Computed values

With DFT (PBEsol), we obtain for BaCeMn2O6 [P4/mmm] a 589 nm reflectivity of 16.18 %, a 589 nm refractive index of 1.726, an optical constant k at λ = 589 nm of 0.898, a 193 nm refractive index of 2.175 and an optical constant k at λ = 193 nm of 0.950.